La3 O6 Zn1 in Cmc21, orthorhombic / DFT (r2SCAN) / modulus of elasticity in shear: 37 GPa / Young's modulus of elasticity: 99 GPa
Al1 Sc1 Y1 in P63/mmc, hexagonal / DFT (r2SCAN) / volume: 24.1 Å³/atom